Computed values

WNiMg2O6 (R3, #146), at 300 K by r2SCAN+U => lattice thermal conductivity (a) 7.0 W/(m K), lattice thermal conductivity (b) 7.0 W/(m K), lattice thermal conductivity (c) 7.1 W/(m K)